{"formula": "PbHgCu2Se2Te2", "sg": "C2, monoclinic", "xc": "r²SCAN", "volume [Å³/atom]": 28.3}
{"formula": "Sc4SiSe2S", "sg": "Fmmm, orthorhombic", "xc": "GGA-PBEsol", "density of states within about 0.4 eV of the Fermi level [states/eV per atom]": 0.384}